[RPBE + dilute-defect thermodynamics with r2SCAN vibrations] trigonal Cu2Al3 (P-3m1), Cu_Al defect, Wyckoff multiplicity 2, site symmetry 3m. (remark: not checked against measurements): log10 c_eq (per lattice site) at 400 °C, stoichiometric composition = -2.0, log10 of the equilibrium defect concentration per lattice site at 400 °C with 0.2 at.% excess Al = -2.0, log10 of the equilibrium defect concentration per lattice site at 400 °C with 0.2 at.% excess Cu = -2.0